DFT results

Task: estimate the r2SCAN+rVV10 result for Li_Zn in ZnMn3O7 (R-3, No. 148) (1/4 substitution) (remark: not the ground state).
Answer: M_tot per cell 35 Bohr magnetons and highest spin moment of any atom 2.637 Bohr magnetons

Q: What does PBEsol give for the (010) surface of BaIn4Sb2 (C2/m) (10.2 Å film)?
A: The DOS within ~0.2 eV of EF is 0.392 states/eV per atom.

Q: What does rev-vdW-DF2 give for Cs2TaBr6 (110) (Fm-3m, No. 225) (7.5 Å thick film) (remark: doubtful: it includes the strain energy of another functional's geometry)?
A: The specific surface energy is 0.20 J/m^2.

Q: What does PBEsol+DMFT give for Pd3Sn (R-3m, No. 166)?
A: The largest long-lived d-shell local moment in the paramagnetic state is 0.011 Bohr magnetons, the largest instantaneous d-shell moment m_inst is 0.674 Bohr magnetons and the mass enhancement m*/m is 1.027.